Relaxed structures from a DFT study of Be on C's site next to Ge on C's site in C (Fd-3m)

They can include metastable forms and reference structures, such as a clean host or a free molecule. Learned potentials proposed many of the starting structures, and made any amorphous part.

A periodic cell (BeC254Ge), relaxed in DD-r2SCAN (17.3% exact exchange):
256
Lattice="-7.0916 7.0916 7.0916 7.0916 -7.0916 7.0916 7.0916 7.0916 -7.0916" pbc="T T T"
C 6.205 6.203 -6.204
C 7.094 5.316 -5.317
C 5.319 7.092 -5.318
C 6.205 4.431 -4.432
C 4.433 6.206 -4.433
C 7.088 3.545 -3.544
C 5.319 5.318 -3.548
C 3.55 7.096 -3.547
C 2.661 2.661 -2.659
C 4.432 4.428 -2.665
C 7.967 4.434 -2.653
C 2.666 6.21 -2.663
C 6.203 6.205 -2.662
C 4.433 7.979 -2.662
C 2.659 9.751 -2.658
C 9.701 2.675 -2.605
C 3.545 1.772 -1.772
C 7.083 1.772 -1.769
C 5.316 3.541 -1.777
C 1.78 3.552 -1.773
C 3.548 5.312 -1.783
C 7.086 5.319 -1.774
C 5.318 7.088 -1.78
C 3.545 8.863 -1.775
C 1.774 10.636 -1.769
C 10.59 1.769 -1.738
C 8.83 3.549 -1.741
C 2.659 0.886 -0.884
C 6.201 0.887 -0.886
C 9.724 0.887 -0.861
C 0.897 2.67 -0.874
C 4.43 2.657 -0.887
C 7.957 2.661 -0.868
C 2.661 4.43 -0.888
C 6.2 4.424 -0.891
C 0.886 6.209 -0.885
C 4.43 6.187 -0.906
C 2.656 7.972 -0.896
C 0 -0.001 0.001
C 3.546 -0.003 0.003
C 7.089 0.005 0.001
C 10.63 0 0.009
C 1.777 1.773 0.005
C 5.315 1.772 0.002
C 8.848 1.774 0.016
C 3.545 3.543 0
C 7.08 3.543 0.008
C -0.002 3.552 0.009
C 1.769 5.313 -0.002
C 5.317 5.303 -0.015
C 3.542 7.06 -0.033
C 1.764 8.859 -0.007
C 0.002 10.636 0.003
C 4.415 7.924 0.838
C 6.21 -0.877 0.885
C 9.752 -0.885 0.89
C 0.887 0.886 0.888
C 4.431 0.886 0.888
C 7.972 0.891 0.895
C 11.521 0.887 0.89
C -0.888 2.661 0.89
C 2.66 2.658 0.889
C 6.198 2.659 0.892
C 9.746 2.66 0.893
C 0.883 4.43 0.89
C 4.43 4.426 0.884
C 7.975 4.429 0.889
C -0.892 6.21 0.895
C 2.651 6.191 0.879
C 6.203 6.181 0.861
C 0.875 7.972 0.885
C 2.658 9.726 0.887
C -0.887 9.751 0.888
C 0.893 11.518 0.893
C 5.322 7.057 1.727
C 3.473 8.723 1.702
C 3.557 -1.784 1.786
C 10.639 -1.772 1.774
C 7.122 -1.739 1.771
C 1.774 -0.003 1.775
C 5.319 0.003 1.774
C 8.871 0.011 1.776
C -0.001 1.772 1.774
C 3.545 1.772 1.774
C 7.086 1.774 1.778
C 10.637 1.776 1.776
C -1.777 3.545 1.776
C 1.771 3.543 1.774
C 5.315 3.543 1.774
C 8.863 3.546 1.777
C -0.012 5.312 1.776
C 3.54 5.311 1.769
C 7.09 5.31 1.767
C -1.775 7.096 1.778
C 1.738 7.06 1.771
C -0.004 8.863 1.774
C -1.773 10.637 1.774
C 1.782 10.625 1.786
C 6.258 -2.611 2.644
C 2.61 7.924 2.644
C 2.658 -2.659 2.684
C 9.756 -2.656 2.659
C 0.883 -0.884 2.662
C 4.435 -0.884 2.664
C 7.995 -0.867 2.659
C -0.888 0.887 2.659
C 2.659 0.886 2.66
C 6.204 0.889 2.662
C 9.755 0.892 2.661
C -2.661 2.659 2.661
C 0.885 2.657 2.659
C 4.431 2.658 2.66
C 7.976 2.66 2.662
C -0.894 4.428 2.661
C 2.655 4.426 2.659
C 6.203 4.429 2.658
C -2.661 6.206 2.662
C 0.866 6.187 2.659
C 4.426 6.198 2.655
C -0.891 7.979 2.662
C 0.883 9.747 2.664
C -2.66 9.751 2.66
C 5.321 -1.76 3.549
C 8.879 -1.757 3.546
C -0.002 0.001 3.544
C 3.545 0.003 3.548
C 7.094 0.007 3.547
C -1.774 1.773 3.545
C 1.773 1.772 3.544
C 5.318 1.774 3.547
C 8.865 1.776 3.547
C -3.546 3.545 3.548
C -0.005 3.541 3.545
C 3.545 3.543 3.543
C 7.09 3.546 3.548
C -1.777 5.318 3.547
C 1.756 5.303 3.546
C 5.312 5.314 3.541
C -3.547 7.092 3.548
C -0.009 7.088 3.547
C -1.775 8.864 3.547
C 1.758 8.861 3.549
C -3.544 10.637 3.543
C 7.125 -3.5 3.551
C 1.764 -1.765 3.552
C 3.498 7.057 3.551
C 3.473 -3.474 3.688
C 8.002 -2.634 4.432
C 2.656 -0.877 4.439
C 6.207 -0.878 4.436
C 0.886 0.887 4.429
C 4.433 0.889 4.432
C 7.977 0.89 4.432
C -0.888 2.657 4.43
C 2.663 2.659 4.427
C 6.204 2.66 4.433
C -2.661 4.431 4.433
C 0.88 4.424 4.429
C 4.43 4.429 4.432
C 7.979 4.431 4.434
C -4.433 6.203 4.434
C -0.891 6.205 4.432
C 2.633 6.181 4.432
C 6.198 6.196 4.426
C -2.661 7.978 4.433
C 0.877 7.975 4.436
C -0.891 9.749 4.432
C 6.242 -4.297 4.47
C 4.415 -2.611 4.486
C 4.296 7.941 4.47
C 7.106 -5.293 5.335
C 7.095 -1.761 5.324
C 1.772 0.005 5.318
C 5.318 0.007 5.323
C 8.864 0.002 5.315
C 0.003 1.772 5.312
C 3.55 1.774 5.315
C 7.09 1.775 5.318
C -1.773 3.545 5.317
C 1.779 3.543 5.308
C 5.319 3.546 5.319
C -3.545 5.316 5.323
C -0.003 5.319 5.315
C 3.538 5.31 5.319
C 7.091 5.318 5.32
C -5.319 7.091 5.32
C -1.776 7.093 5.318
C 1.76 7.087 5.324
C 5.292 7.076 5.335
C 5.322 -3.5 5.354
C 3.542 -1.739 5.35
C 6.198 -6.199 6.215
C 4.426 -4.428 6.213
C 2.65 -2.652 6.22
C 6.203 -2.634 6.23
C 0.886 -0.887 6.201
C 4.43 -0.867 6.224
C -0.884 0.883 6.197
C 2.666 0.891 6.2
C 6.203 0.89 6.206
C -2.657 2.656 6.203
C 0.903 2.661 6.186
C 4.433 2.66 6.205
C 7.975 2.657 6.204
C -4.428 4.427 6.213
C -0.881 4.434 6.196
C 2.66 4.429 6.204
C 6.205 4.431 6.207
C -6.206 6.205 6.206
C -2.658 6.207 6.204
C 0.881 6.205 6.206
C 4.42 6.193 6.218
C 5.312 -5.314 7.097
C 3.54 -3.542 7.1
C 1.769 -1.77 7.098
C 5.317 -1.757 7.108
C 0.003 -0.004 7.081
C 3.548 0.011 7.099
C 7.086 0.002 7.092
C -1.771 1.77 7.079
C 1.788 1.774 7.076
C 5.319 1.776 7.093
C -3.535 3.533 7.103
C 0.03 3.549 7.058
C 3.548 3.546 7.091
C -5.315 5.314 7.097
C -1.769 5.326 7.084
C 1.778 5.322 7.089
C 5.317 5.314 7.097
C -0.834 2.675 7.93
C 4.43 -2.656 7.984
C 2.661 -0.885 7.981
C 0.91 0.887 7.953
C 4.432 0.892 7.983
C 2.664 2.66 7.975
C -2.636 4.432 7.978
C 0.899 4.44 7.971
C 4.433 4.43 7.981
C -4.428 6.197 7.984
C 0.034 1.769 8.819
C -1.632 3.618 8.793
C 3.545 -1.772 8.868
C 1.78 0 8.858
C 3.547 1.776 8.866
C 1.779 3.55 8.861
C -0.85 0.849 9.616
C 0.897 -0.899 9.741
C 0.893 2.664 9.747
C 2.66 -2.661 9.753
C 2.661 0.887 9.75
Ge -2.468 2.466 9.944
C 1.777 -1.778 10.637
C 0.014 -0.015 10.612
C 1.776 1.778 10.633
Be -1.327 1.326 11.085
C 0.895 0.893 11.518

A periodic cell (BeC254Ge, charge -1, net moment 1 μB), relaxed in DD-r2SCAN (17.3% exact exchange):
256
Lattice="-7.0916 7.0916 7.0916 7.0916 -7.0916 7.0916 7.0916 7.0916 -7.0916" pbc="T T T"
C 6.204 6.203 -6.203
C 7.09 5.319 -5.317
C 5.318 7.092 -5.318
C 6.203 4.432 -4.431
C 4.433 6.206 -4.432
C 7.087 3.546 -3.544
C 5.318 5.318 -3.547
C 3.549 7.095 -3.546
C 2.661 2.66 -2.659
C 4.431 4.427 -2.664
C 7.965 4.436 -2.653
C 2.666 6.209 -2.663
C 6.202 6.206 -2.661
C 4.433 7.979 -2.662
C 2.659 9.751 -2.66
C 9.706 2.675 -2.611
C 3.545 1.773 -1.772
C 7.085 1.773 -1.769
C 1.781 3.549 -1.769
C 5.317 3.541 -1.776
C 3.548 5.311 -1.782
C 7.085 5.319 -1.773
C 5.318 7.089 -1.778
C 3.544 8.863 -1.776
C 10.605 1.761 -1.742
C 8.832 3.546 -1.742
C 2.66 0.887 -0.884
C 6.202 0.889 -0.887
C 9.728 0.889 -0.863
C 0.907 2.66 -0.864
C 4.431 2.658 -0.886
C 7.959 2.66 -0.868
C 2.662 4.43 -0.887
C 6.2 4.424 -0.89
C 0.885 6.207 -0.886
C 4.43 6.187 -0.904
C 2.654 7.972 -0.898
C -0.002 0.001 0.001
C 3.546 0.001 0
C 7.09 0.005 0
C 10.633 -0.003 0.009
C 1.783 1.775 0.012
C 5.316 1.773 0.001
C 8.85 1.772 0.016
C 0.002 3.549 0.009
C 3.547 3.543 0.001
C 7.081 3.543 0.008
C 1.77 5.313 -0.001
C 5.318 5.303 -0.013
C 3.544 7.061 -0.031
C 1.75 8.863 -0.021
C 4.416 7.93 0.843
C 2.661 -0.888 0.889
C 6.21 -0.875 0.883
C 9.753 -0.885 0.891
C 0.888 0.887 0.889
C 4.432 0.887 0.888
C 7.973 0.891 0.895
C 11.523 0.886 0.889
C -0.887 2.66 0.889
C 2.664 2.657 0.893
C 6.199 2.659 0.892
C 9.748 2.659 0.892
C 0.884 4.43 0.891
C 4.431 4.427 0.885
C 7.976 4.428 0.89
C -0.892 6.209 0.895
C 2.652 6.192 0.881
C 6.202 6.182 0.865
C 0.874 7.972 0.883
C 2.634 9.729 0.862
C -0.888 9.751 0.888
C 0.887 11.522 0.889
C 5.33 7.061 1.742
C 3.435 8.732 1.664
C 3.55 -1.771 1.779
C 10.639 -1.774 1.775
C 7.121 -1.741 1.773
C 1.771 0.001 1.775
C 5.319 0.004 1.773
C 8.871 0.009 1.777
C -0.001 1.773 1.774
C 3.548 1.773 1.776
C 7.087 1.774 1.778
C 10.638 1.775 1.775
C -1.776 3.544 1.775
C 1.773 3.543 1.775
C 5.316 3.544 1.775
C 8.864 3.544 1.776
C -0.01 5.311 1.777
C 3.543 5.313 1.772
C 7.094 5.31 1.77
C -1.775 7.095 1.778
C 1.74 7.061 1.773
C -0.005 8.863 1.773
C -1.774 10.634 1.776
C 1.77 10.632 1.779
C 6.252 -2.615 2.645
C 2.614 7.93 2.645
C 9.755 -2.657 2.66
C 2.634 -2.635 2.682
C 0.875 -0.876 2.663
C 4.433 -0.882 2.662
C 7.995 -0.868 2.659
C -0.89 0.888 2.66
C 2.659 0.887 2.66
C 6.204 0.889 2.662
C 9.755 0.892 2.66
C -2.659 2.658 2.661
C 0.885 2.658 2.66
C 4.432 2.659 2.661
C 7.977 2.66 2.662
C -0.893 4.427 2.66
C 2.656 4.427 2.66
C 6.204 4.43 2.66
C -2.661 6.206 2.662
C 0.867 6.187 2.659
C 4.43 6.2 2.658
C -0.89 7.979 2.662
C -2.66 9.75 2.661
C 0.88 9.749 2.662
C 1.75 -1.751 3.548
C 5.319 -1.762 3.548
C 8.879 -1.759 3.547
C -0.006 0.005 3.545
C 3.544 0.004 3.548
C 7.094 0.006 3.546
C -1.774 1.773 3.545
C 1.773 1.773 3.545
C 5.318 1.774 3.546
C 8.864 1.774 3.546
C -3.544 3.543 3.546
C -0.005 3.541 3.545
C 3.546 3.544 3.545
C 7.091 3.545 3.547
C -1.776 5.318 3.546
C 1.758 5.303 3.547
C 5.316 5.316 3.545
C -3.546 7.092 3.547
C -0.007 7.089 3.546
C -1.775 8.865 3.546
C 1.761 8.863 3.548
C -3.545 10.636 3.545
C 7.121 -3.515 3.558
C 3.514 7.061 3.558
C 3.435 -3.436 3.679
C 8 -2.638 4.431
C 2.654 -0.875 4.439
C 6.206 -0.88 4.435
C 0.885 0.889 4.431
C 4.433 0.889 4.432
C 7.976 0.889 4.431
C -0.888 2.658 4.43
C 2.663 2.659 4.428
C 6.202 2.659 4.431
C -2.66 4.432 4.432
C 0.881 4.424 4.429
C 4.431 4.43 4.433
C 7.979 4.43 4.433
C -4.431 6.203 4.433
C -0.89 6.206 4.431
C 2.637 6.182 4.431
C 6.202 6.199 4.43
C -2.66 7.98 4.431
C 0.879 7.976 4.435
C -0.89 9.749 4.432
C 6.281 -4.326 4.51
C 4.416 -2.615 4.48
C 4.325 7.901 4.51
C 7.114 -5.293 5.343
C 5.33 -3.515 5.35
C 7.094 -1.765 5.323
C 3.544 -1.741 5.35
C 1.771 0.005 5.319
C 5.318 0.006 5.322
C 8.863 0 5.314
C 0.002 1.773 5.314
C 3.549 1.774 5.316
C 7.085 1.774 5.314
C -1.772 3.546 5.315
C 1.779 3.543 5.31
C 5.318 3.545 5.319
C 8.863 3.544 5.318
C -3.545 5.319 5.318
C -0.001 5.319 5.314
C 3.541 5.31 5.322
C 7.09 5.318 5.319
C -5.319 7.092 5.319
C -1.776 7.097 5.314
C 1.764 7.088 5.323
C 5.292 7.068 5.343
C 6.202 -6.203 6.212
C 4.43 -4.431 6.211
C 2.652 -2.653 6.219
C 6.202 -2.638 6.229
C 0.885 -0.886 6.203
C 4.43 -0.868 6.224
C -0.885 0.884 6.199
C 2.666 0.891 6.201
C 6.202 0.889 6.205
C -2.658 2.657 6.201
C 0.903 2.66 6.187
C 4.433 2.66 6.205
C 7.967 2.656 6.195
C -4.431 4.43 6.207
C -0.881 4.436 6.194
C 2.661 4.428 6.204
C 6.204 4.43 6.208
C -6.207 6.205 6.205
C -2.658 6.216 6.195
C 0.883 6.205 6.206
C 4.43 6.183 6.227
C 5.316 -5.317 7.095
C 3.543 -3.544 7.098
C 1.77 -1.771 7.098
C 5.318 -1.759 7.108
C 0.003 -0.004 7.084
C 3.548 0.009 7.099
C 7.085 0 7.092
C -1.772 1.771 7.081
C 1.787 1.772 7.078
C 5.318 1.774 7.093
C -3.541 3.54 7.091
C 0.029 3.546 7.061
C 3.547 3.544 7.093
C 7.09 3.544 7.091
C -5.318 5.317 7.094
C -1.772 5.34 7.07
C 1.778 5.321 7.09
C 5.316 5.307 7.104
C -0.84 2.675 7.935
C 4.431 -2.657 7.984
C 2.662 -0.885 7.981
C 0.909 0.889 7.957
C 4.431 0.892 7.984
C 2.663 2.66 7.977
C 0.899 4.438 7.973
C 4.433 4.426 7.985
C -2.638 4.457 7.954
C 0.029 1.761 8.834
C -1.641 3.655 8.756
C 3.547 -1.774 8.868
C 1.781 -0.003 8.862
C 3.547 1.775 8.867
C 1.778 3.547 8.864
C -0.81 0.809 9.645
C 2.664 -2.665 9.754
C 0.907 -0.908 9.75
C 2.661 0.886 9.751
Ge -2.575 2.574 9.836
C 0.891 2.661 9.75
C 1.783 -1.784 10.636
C 0.022 -0.023 10.612
C 1.775 1.774 10.637
Be -1.494 1.493 10.918
C 0.891 0.889 11.522

A periodic cell (BeC254Ge, charge -2), relaxed in DD-r2SCAN (17.3% exact exchange):
256
Lattice="-7.0916 7.0916 7.0916 7.0916 -7.0916 7.0916 7.0916 7.0916 -7.0916" pbc="T T T"
C 6.203 6.202 -6.201
C 7.086 5.321 -5.317
C 5.317 7.092 -5.317
C 6.202 4.432 -4.431
C 4.432 6.205 -4.431
C 7.086 3.547 -3.544
C 5.317 5.318 -3.546
C 3.549 7.094 -3.546
C 2.66 2.659 -2.658
C 6.202 2.658 -2.66
C 4.431 4.428 -2.663
C 7.964 4.438 -2.654
C 2.665 6.208 -2.663
C 6.201 6.207 -2.66
C 4.432 7.979 -2.661
C 9.714 2.676 -2.622
C 3.546 1.773 -1.773
C 7.087 1.774 -1.771
C 10.622 1.755 -1.75
C 1.781 3.547 -1.767
C 5.317 3.542 -1.775
C 3.548 5.312 -1.78
C 7.085 5.32 -1.772
C 5.317 7.09 -1.776
C 3.544 8.863 -1.777
C 8.836 3.544 -1.746
C 2.662 0.887 -0.883
C 6.203 0.89 -0.888
C 9.734 0.89 -0.867
C 0.915 2.654 -0.856
C 4.432 2.658 -0.886
C 7.961 2.661 -0.87
C 2.662 4.429 -0.887
C 6.2 4.426 -0.889
C 4.43 6.189 -0.902
C 2.652 7.973 -0.899
C -0.001 0 0.003
C 3.547 0.004 -0.002
C 7.091 0.006 -0.001
C 10.635 -0.006 0.009
C 1.789 1.776 0.018
C 5.317 1.774 0.001
C 8.853 1.771 0.013
C 0.004 3.547 0.009
C 3.548 3.544 0.003
C 7.083 3.543 0.007
C 1.771 5.314 -0.001
C 5.319 5.306 -0.01
C 3.546 7.065 -0.027
C 1.739 8.866 -0.032
C 2.617 9.731 0.845
C 2.658 -0.883 0.887
C 6.209 -0.874 0.881
C 9.753 -0.886 0.891
C 0.889 0.887 0.891
C 4.433 0.888 0.887
C 7.974 0.89 0.893
C 11.524 0.885 0.889
C -0.887 2.659 0.889
C 2.668 2.657 0.896
C 6.2 2.66 0.891
C 9.749 2.658 0.89
C 0.885 4.429 0.891
C 4.432 4.429 0.886
C 7.976 4.428 0.89
C -0.892 6.208 0.893
C 2.654 6.194 0.883
C 6.2 6.186 0.871
C 4.414 7.941 0.851
C 0.873 7.973 0.881
C 0.882 11.524 0.887
C 3.411 8.751 1.64
C 3.544 -1.763 1.773
C 10.638 -1.776 1.777
C 7.117 -1.745 1.775
C 1.769 0.004 1.775
C 5.319 0.004 1.772
C 8.87 0.008 1.776
C -0.001 1.773 1.774
C 3.55 1.774 1.778
C 7.088 1.773 1.777
C 10.639 1.773 1.775
C -1.774 3.543 1.775
C 1.774 3.544 1.777
C 5.317 3.544 1.776
C 8.866 3.542 1.775
C -0.009 5.312 1.776
C 3.546 5.315 1.775
C 7.096 5.31 1.772
C -1.774 7.094 1.777
C 1.744 7.065 1.775
C 5.335 7.069 1.759
C -0.005 8.863 1.772
C -1.776 10.632 1.778
C 1.762 10.638 1.773
C 6.241 -2.623 2.643
C 2.622 7.941 2.643
C 9.753 -2.659 2.661
C 2.617 -2.618 2.679
C 0.868 -0.869 2.664
C 4.431 -0.881 2.66
C 7.993 -0.871 2.658
C -0.891 0.89 2.661
C 2.659 0.888 2.661
C 6.203 0.888 2.661
C 9.755 0.89 2.659
C -2.659 2.657 2.66
C 0.885 2.658 2.66
C 4.433 2.659 2.662
C 7.977 2.659 2.661
C -0.892 4.428 2.659
C 2.658 4.429 2.661
C 6.205 4.43 2.66
C -2.66 6.205 2.661
C 0.87 6.189 2.658
C 4.433 6.204 2.662
C -0.89 7.979 2.661
C -2.66 9.749 2.662
C 0.88 9.751 2.66
C 5.317 -1.766 3.545
C 8.877 -1.762 3.548
C 1.739 -1.741 3.544
C -0.01 0.009 3.545
C 3.544 0.004 3.547
C 7.092 0.003 3.545
C -1.775 1.774 3.545
C 1.772 1.774 3.546
C 5.317 1.774 3.545
C 8.864 1.773 3.545
C -3.542 3.541 3.545
C -0.004 3.542 3.546
C 3.547 3.544 3.546
C 7.09 3.545 3.546
C -1.774 5.318 3.545
C 1.761 5.306 3.548
C 5.319 5.317 3.548
C -3.546 7.092 3.546
C -0.005 7.09 3.545
C -1.775 8.865 3.545
C 1.765 8.865 3.545
C -3.546 10.635 3.546
C 7.113 -3.531 3.564
C 3.53 7.069 3.564
C 3.411 -3.412 3.659
C 7.996 -2.644 4.429
C 2.652 -0.874 4.438
C 6.204 -0.884 4.433
C 0.883 0.89 4.432
C 4.432 0.888 4.432
C 7.975 0.887 4.429
C -0.888 2.658 4.431
C 2.663 2.66 4.429
C 6.2 2.658 4.429
C 9.75 2.658 4.431
C -2.659 4.432 4.431
C 0.883 4.426 4.429
C 4.432 4.43 4.434
C 7.98 4.428 4.432
C -4.429 6.202 4.432
C -0.888 6.207 4.429
C 2.643 6.186 4.429
C 6.206 6.197 4.435
C -2.66 7.982 4.429
C 0.882 7.978 4.433
C 6.302 -4.362 4.531
C 4.414 -2.623 4.469
C 4.361 7.88 4.531
C 5.335 -3.531 5.341
C 7.093 -1.769 5.321
C 3.546 -1.745 5.346
C 1.771 0.006 5.32
C 5.317 0.003 5.321
C 8.862 -0.001 5.313
C 0.001 1.774 5.316
C 3.549 1.773 5.316
C 7.081 1.774 5.31
C -1.773 3.547 5.315
C 1.778 3.543 5.311
C 5.317 3.545 5.319
C 8.861 3.544 5.315
C -3.545 5.321 5.315
C 0 5.32 5.313
C 3.544 5.31 5.325
C 7.09 5.316 5.319
C -5.317 7.092 5.319
C -1.775 7.101 5.31
C 1.768 7.09 5.321
C 7.124 -5.295 5.352
C 5.294 7.058 5.352
C 6.206 -6.207 6.214
C 4.433 -4.434 6.207
C 2.654 -2.655 6.217
C 6.2 -2.644 6.225
C 0.884 -0.886 6.205
C 4.43 -0.871 6.222
C 7.976 -0.886 6.205
C -0.887 0.886 6.203
C 2.665 0.89 6.203
C 6.201 0.887 6.203
C -2.661 2.659 6.2
C 0.901 2.661 6.19
C 4.432 2.659 6.206
C 7.96 2.656 6.188
C -4.433 4.432 6.202
C -0.882 4.438 6.193
C 2.661 4.428 6.205
C 6.203 4.428 6.209
C -6.206 6.205 6.206
C -2.657 6.222 6.188
C 0.885 6.206 6.205
C 4.437 6.175 6.236
C 5.319 -5.32 7.094
C 3.546 -3.547 7.095
C 1.771 -1.772 7.097
C 5.319 -1.762 7.105
C 0.001 -0.002 7.089
C 3.548 0.008 7.099
C 7.085 -0.001 7.091
C -1.775 1.774 7.085
C 1.785 1.771 7.081
C 5.317 1.773 7.093
C -3.548 3.546 7.082
C 0.026 3.544 7.064
C 3.546 3.542 7.095
C 7.086 3.544 7.089
C -5.32 5.319 7.092
C 1.777 5.32 7.091
C 5.314 5.301 7.109
C -1.776 5.351 7.06
C -0.851 2.676 7.942
C -2.641 4.474 7.937
C 4.432 -2.659 7.982
C 2.662 -0.886 7.981
C 0.904 0.89 7.963
C 4.431 0.89 7.983
C 2.662 2.658 7.978
C 6.202 2.658 7.979
C 0.896 4.436 7.974
C 4.433 4.423 7.988
C -1.661 3.679 8.731
C 3.548 -1.776 8.866
C 1.781 -0.006 8.864
C 0.021 1.755 8.85
C 3.546 1.773 8.867
C 1.775 3.544 8.866
C -0.789 0.788 9.681
C 2.668 -2.669 9.754
C 0.915 -0.917 9.757
C 2.66 0.885 9.752
Ge -2.614 2.613 9.798
C 0.887 2.657 9.753
C 1.789 -1.79 10.635
C 0.032 -0.033 10.614
C 1.774 1.771 10.639
Be -1.577 1.576 10.835
C 0.893 0.884 11.526
